transition-state theory on r²SCAN+rVV10 gives an isolated W adatom on a pseudomorphic Zn monolayer on Cu(111) (remark: not checked against measurements; the adatom is metastable, as it's lower once it enters or rearranges the surface; functionals disagree on its spin; the added element's arrangement is assumed; the prefactor is assumed, and may be tenfold off) a site-to-site jump frequency per path along the easiest direction at 100 °C of 6.3e+06 s⁻¹, a site-to-site jump frequency per path along the easiest direction at 250 °C of 4.9e+08 s⁻¹ and a site-to-site jump frequency per path along the easiest direction at 400 °C of 5.9e+09 s⁻¹. transition-state theory on RPBE with r²SCAN+rVV10's prefactor gives an individual Cr atom on an uncovered NiAl(110) substrate (remark: the same calculation in r2SCAN+rVV10 missed its lab check on barriers) a site-to-site jump frequency per path along the easiest direction at 25 °C of 1.6e+08 s⁻¹, a site-to-site jump frequency per path along the easiest direction at 100 °C of 1.2e+09 s⁻¹, a site-to-site jump frequency per path along the easiest direction at 250 °C of 1.1e+10 s⁻¹ and a site-to-site jump frequency per path along the easiest direction at 400 °C of 4.1e+10 s⁻¹. transition-state theory on PBEsol predicts that an yttrium adatom on titanium (0001) (remark: the same calculation in r2SCAN+rVV10 missed its lab check on barriers; the program warned about an electronic state; only a scale, as the barrier is under 3 kT) has a site-to-site jump frequency per path along the easiest direction at 25 °C of 6.1e+10 s⁻¹, a site-to-site jump frequency per path along the easiest direction at 100 °C of 1.1e+11 s⁻¹, a site-to-site jump frequency per path along the easiest direction at 250 °C of 2e+11 s⁻¹ and a site-to-site jump frequency per path along the easiest direction at 400 °C of 2.9e+11 s⁻¹. transition-state theory on r²SCAN+rVV10 predicts that one adsorbed Pt atom on a (0001)-oriented Ru substrate compressed by 3% along both in-plane directions (remark: not checked against measurements) has a site-to-site jump frequency per path along the easiest direction at 25 °C of 3.5e+08 s⁻¹, a site-to-site jump frequency per path along the easiest direction at 100 °C of 1.9e+09 s⁻¹, a site-to-site jump frequency per path along the easiest direction at 250 °C of 1.3e+10 s⁻¹ and a site-to-site jump frequency per path along the easiest direction at 400 °C of 3.8e+10 s⁻¹. transition-state theory on r²SCAN+rVV10 predicts that a rhenium adatom on tungsten (100) (remark: this method missed its lab check on barriers; the slab's magnetism may be an artefact) has a site-to-site jump frequency per path along the easiest direction at 25 °C of 1.1e-28 s⁻¹, a site-to-site jump frequency per path along the easiest direction at 100 °C of 1.5e-20 s⁻¹, a site-to-site jump frequency per path along the easiest direction at 250 °C of 2.7e-11 s⁻¹ and a site-to-site jump frequency per path along the easiest direction at 400 °C of 3.7e-06 s⁻¹. transition-state theory on RPBE with r²SCAN+rVV10's prefactor predicts that a single tungsten adatom on Mo(110) whose surface layer is a quarter Ti (remark: not checked against measurements; the added element's arrangement is assumed) has a site-to-site jump frequency per path along the easiest direction at 25 °C of 1.6e-10 s⁻¹, a site-to-site jump frequency per path along the easiest direction at 100 °C of 4.3e-06 s⁻¹, a site-to-site jump frequency per path along the easiest direction at 250 °C of 0.50 s⁻¹ and a site-to-site jump frequency per path along the easiest direction at 400 °C of 320 s⁻¹. transition-state theory on r²SCAN+rVV10 predicts that one adsorbed Ti atom on a (110)-oriented Ta substrate compressed by 3% along both in-plane directions (remark: not checked against measurements; functionals disagree on its spin) has a site-to-site jump frequency per path along the easiest direction at 25 °C of 2.4e+10 s⁻¹ and a site-to-site jump frequency per path along the easiest direction at 100 °C of 5.8e+10 s⁻¹. transition-state theory on r²SCAN+rVV10 with PBEsol's prefactor gives an isolated titanium adatom on the (111) surface of rhodium subjected to 3% tensile biaxial strain (remark: not checked against measurements; the slab's magnetism may be an artefact) a site-to-site jump frequency per path along the easiest direction at 25 °C of 1.4e+07 s⁻¹, a site-to-site jump frequency per path along the easiest direction at 100 °C of 1.7e+08 s⁻¹, a site-to-site jump frequency per path along the easiest direction at 250 °C of 2.8e+09 s⁻¹ and a site-to-site jump frequency per path along the easiest direction at 400 °C of 1.3e+10 s⁻¹. transition-state theory on PBEsol with r²SCAN+rVV10's prefactor predicts that a rhodium adatom on magnesium (0001) (remark: the same calculation in r2SCAN+rVV10 missed its lab check on barriers) has a site-to-site jump frequency per path along the easiest direction at 25 °C of 1.7e+09 s⁻¹, a site-to-site jump frequency per path along the easiest direction at 100 °C of 7.4e+09 s⁻¹, a site-to-site jump frequency per path along the easiest direction at 250 °C of 4e+10 s⁻¹ and a site-to-site jump frequency per path along the easiest direction at 400 °C of 1e+11 s⁻¹. transition-state theory on r²SCAN+rVV10 predicts that a chlorine adatom on silver (100) (remark: this method missed its lab check on barriers; only a scale, as the barrier is under 3 kT) has a site-to-site jump frequency per path along the easiest direction at 400 °C of 8e+10 s⁻¹. transition-state theory on r²SCAN+rVV10 with rev-vdW-DF2's prefactor predicts that an individual Ge atom on an uncovered RuAl(110) substrate (remark: this method missed its lab check on barriers; the program warned about an electronic state; the slab's magnetism may be an artefact; the prefactor is assumed, and may be tenfold off) has a site-to-site jump frequency per path along the easiest direction at 25 °C of 6.6e-06 s⁻¹, a site-to-site jump frequency per path along the easiest direction at 100 °C of 0.028 s⁻¹, a site-to-site jump frequency per path along the easiest direction at 250 °C of 390 s⁻¹ and a site-to-site jump frequency per path along the easiest direction at 400 °C of 76000 s⁻¹. transition-state theory on PBEsol with r²SCAN+rVV10's prefactor predicts that an adsorbed Pt monomer on fully H-capped Si(111) (one H per topmost Si) (remark: the same calculation in r2SCAN+rVV10 missed its lab check on barriers; it lies within the top layers, so is no ordinary adatom; the saddle lies beneath the surface) has a site-to-site jump frequency per path along the easiest direction at 25 °C of 5.2e+07 s⁻¹, a site-to-site jump frequency per path along the easiest direction at 100 °C of 4.8e+08 s⁻¹, a site-to-site jump frequency per path along the easiest direction at 250 °C of 5.9e+09 s⁻¹ and a site-to-site jump frequency per path along the easiest direction at 400 °C of 2.4e+10 s⁻¹. transition-state theory on PBEsol with r²SCAN+rVV10's prefactor predicts that a single H atom adsorbed on the bare (-111) surface of monoclinic ZrO₂ (remark: the same calculation in r2SCAN+rVV10 missed its lab check on barriers; it may desorb before it hops) has a site-to-site jump frequency per path along the easiest direction at 25 °C of 3.6e-11 s⁻¹, a site-to-site jump frequency per path along the easiest direction at 100 °C of 1.9e-06 s⁻¹, a site-to-site jump frequency per path along the easiest direction at 250 °C of 0.43 s⁻¹ and a site-to-site jump frequency per path along the easiest direction at 400 °C of 410 s⁻¹. transition-state theory on RPBE with r²SCAN+rVV10's prefactor gives a single Ni adatom on Pt(111) under 3% of biaxial compression (remark: not checked against measurements) a site-to-site jump frequency per path along the easiest direction at 25 °C of 1.5e+09 s⁻¹, a site-to-site jump frequency per path along the easiest direction at 100 °C of 6.8e+09 s⁻¹, a site-to-site jump frequency per path along the easiest direction at 250 °C of 3.9e+10 s⁻¹ and a site-to-site jump frequency per path along the easiest direction at 400 °C of 1e+11 s⁻¹. transition-state theory on PBEsol with r²SCAN+rVV10's prefactor predicts that a single Au self-adatom on Au(111) under 3% biaxial tension (remark: not checked against measurements) has a site-to-site jump frequency per path along the easiest direction at 25 °C of 1.8e+09 s⁻¹, a site-to-site jump frequency per path along the easiest direction at 100 °C of 7e+09 s⁻¹, a site-to-site jump frequency per path along the easiest direction at 250 °C of 3.4e+10 s⁻¹ and a site-to-site jump frequency per path along the easiest direction at 400 °C of 8.1e+10 s⁻¹. transition-state theory on RPBE with r²SCAN+rVV10's prefactor gives one adsorbed Pt atom on a (111)-oriented Al substrate compressed by 1.5% along both in-plane directions (remark: not checked against measurements; only a scale, as the barrier is under 3 kT) a site-to-site jump frequency per path along the easiest direction at 250 °C of 2.5e+11 s⁻¹ and a site-to-site jump frequency per path along the easiest direction at 400 °C of 4.1e+11 s⁻¹. transition-state theory on RPBE with r²SCAN+rVV10's prefactor predicts that a chlorine adatom on iridium (100) (remark: the same calculation in r2SCAN+rVV10 missed its lab check on barriers) has a site-to-site jump frequency per path along the easiest direction at 25 °C of 2.4e+08 s⁻¹, a site-to-site jump frequency per path along the easiest direction at 100 °C of 1.8e+09 s⁻¹, a site-to-site jump frequency per path along the easiest direction at 250 °C of 1.9e+10 s⁻¹ and a site-to-site jump frequency per path along the easiest direction at 400 °C of 7.2e+10 s⁻¹. transition-state theory on HSE06//r²SCAN+rVV10 with r²SCAN+rVV10's prefactor gives Ni on 1L 1T-PtSe₂ (one adsorbed atom) (remark: the same calculation in r2SCAN+rVV10 missed its lab check on barriers; only a scale, as the barrier is under 3 kT) a site-to-site jump frequency per path along the easiest direction at 250 °C of 4.3e+11 s⁻¹ and a site-to-site jump frequency per path along the easiest direction at 400 °C of 7.5e+11 s⁻¹. transition-state theory on RPBE gives a single Ta adatom on Ni(111) under 1.5% of biaxial tension (remark: not checked against measurements) a site-to-site jump frequency per path along the easiest direction at 25 °C of 2.2e+10 s⁻¹ and a site-to-site jump frequency per path along the easiest direction at 100 °C of 5.6e+10 s⁻¹. transition-state theory on r²SCAN+rVV10 predicts that a single Ag adatom on Ge(100)-(2×1), with one H on each dimer atom (remark: this method missed its lab check on barriers; it lies within the top layers, so is no ordinary adatom; may depend on the cell and k-mesh) has a site-to-site jump frequency per path along the easiest direction at 25 °C of 3.6e+09 s⁻¹, a site-to-site jump frequency per path along the easiest direction at 100 °C of 1.1e+10 s⁻¹ and a site-to-site jump frequency per path along the easiest direction at 250 °C of 4.3e+10 s⁻¹. transition-state theory on rev-vdW-DF2 with r²SCAN+rVV10's prefactor gives V on 1L 1T-HfS₂ (one adsorbed atom) (remark: the same calculation in r2SCAN+rVV10 missed its lab check on barriers) a site-to-site jump frequency per path along the easiest direction at 25 °C of 8.5e-05 s⁻¹, a site-to-site jump frequency per path along the easiest direction at 100 °C of 0.21 s⁻¹, a site-to-site jump frequency per path along the easiest direction at 250 °C of 1600 s⁻¹ and a site-to-site jump frequency per path along the easiest direction at 400 °C of 220000 s⁻¹.